DFT results

## Ru2PtNiAl4 in P4/mmm, Cu substituting for Ni, 1 in 4
HSE06 results
near-Fermi-level density of states (DOS, window half-width ≈ 0.4 eV): 0.192 states/eV per atom